Calculated properties

scandium orthotantalate in Pnc2 was studied in MACE-MPA-0+D3(BJ) (machine-learned potential), where its energy relative to the P2/c order equals 15.29 meV/atom.
Within GGA-PBEsol, Co4Fe2PtNi3 in P4mm is found to have a volume of 11 Å³/atom.
VCaI4 in P2/m was studied in r²SCAN+D3(BJ), where its mean distance from the Ca site to its 6 nearest neighbours equals 3.094 Å.
Within GGA-PBEsol, HfMn2P2 in I4/mmm is found to have a density of states within about 0.2 eV of the Fermi level of 0.712 states/eV per atom.
Within HISS, V7PdGe4 in P-3m1 is found to have a calculated band gap of 0.0 eV.
Within GGA-PBEsol, Ta5WCo6 in Immm (on the lattice of Ta5WMo6) is found to have a density of states within about 0.4 eV of the Fermi level of 1.140 states/eV per atom, a spin polarisation near the Fermi level of -18.40 % and a largest spin moment on one atom of 1.579 μB.
Within GGA-PBEsol, YSc2Al2N5 in R3m (-2% biaxial strain in the (0001) plane) is found to have an energy relative to the unstrained cell of 13.92 meV/atom and a mean in-plane stress, positive in tension of -10.60 GPa.
Within r²SCAN, CdU in P4/mmm is found to have a formation energy of 0.1 eV/atom.